DFT results

compound, symmetry, system, functional, remark, result
B1 YBi, -, -, GGA-PBEsol, -, mean atomic volume 30 Å3/atom
Mg5HgO6, C2/m, -, PBE0@PBE, -, calculated min. direct gap 4.185 eV
AgMn3F10, Fddd, -, PBE+U, -, mean atomic volume 15 Å3/atom
In2PSb, C222, -, GGA-PBE, -, N(E) within ~0.2 eV of E_F 0.439 states/eV per atom; average v_F 8.571 10⁵ m/s
LaScAl2O6, R3, -, GGA-PBEsol, doubtful, electron effective mass 3.37 mₑ
cubic LaAlO3, -, under biaxial strain of +0.8% in the (001) plane, GGA-PBEsol, doubtful, harmonic average of the effective mass of holes over crystal directions 0.892 mₑ
C, -, "isolated sheet, biaxially strained in plane by +4.8%", GGA-PBE, -, average distance from each atom to its closest neighbor 1.492 Å; thickness d from the bottommost to the topmost atom 0.000 Å; distance from carbon to the closest atom in its first coordination shell 1.492 Å; first-shell C bond distance (max.) 1.492 Å
Sc2InAlN4, R3m, "R3m-ordered, unlike-pair fraction 20%", GGA-PBE, -, mean atomic volume 11 Å3/atom
Li2BiAsF12, P-1, -, B3LYP, -, calculated band gap 5.0 eV
PbZnSTe, P4/mmm, P = 0.5 GPa, r²SCAN, -, cell parameter a 4.048 Å; lattice parameter c 6.211 Å; volumetric mass density 7.051 g/cm³; average distance from each atom to its closest neighbor 2.863 Å; distance from tellurium to the closest atom in its first coordination shell 2.863 Å; first-shell Te bond distance (max.) 3.106 Å
TaNbN2, Imm2, -, vdW-DF-cx, -, formation energy per atom -1.4 eV atom⁻¹
TiN, Fm-3m, on the lattice of ZrN, r²SCAN, without LO-TO splitting, highest Γ-point phonon frequency 255 cm⁻¹